compound; symmetry; case; theory; remark; result
rock-salt MgO; -; nitrogen-for-oxygen substitution adjacent to a vacant magnesium site, charge 0, spin 1/2, about Cs symmetry, nucleus: Mg with 5 O at 2.01 to 2.09 Å, 2.82 Å from the atom with the most spin; HSE06; this charge is never the stable one; "e²qQ/h for ²⁵Mg 9.68 MHz; ηQ 0.21; ∫(ρ↑ − ρ↓) dV over the atom's Voronoi cell 0.008 electrons"
4H-SiC; -; magnesium-for-silicon substitution adjacent to a silicon-on-carbon antisite, 4H polytype, charge +1, spin 1/2, on the hexagonal site of Si and the quasi-cubic site of C, about Cs symmetry, nucleus: Mg with 6 C at 1.97 to 2.59 Å and 5 Si at 2.32 to 2.54 Å, part of the defect, 2.46 Å from the atom with the most spin; DD-PBE0 on HSE06 geometries; this charge is never the stable one; "e²qQ/h for ²⁵Mg -10.1 MHz; ∫(ρ↑ − ρ↓) dV over the atom's Voronoi cell 0.004 electrons"
theta-Al2O3; C2/m; Ga on Al's site next to Mg on Al's site, charge 0, spin 1/2, on the Al site with 4 O at a mean 1.77 Å and the Al site with 6 O at a mean 1.93 Å, about C1 symmetry, nucleus: Mg with 6 O at 1.96 to 2.13 Å, part of the defect, 2.13 Å from the atom with the most spin; DD-PBE0 on HSE06 geometries; HSE06, which gave the structure, may spread the hole too far; "e²qQ/h for ²⁵Mg 8.93 MHz; ∫(ρ↑ − ρ↓) dV over the atom's Voronoi cell -0.003 electrons"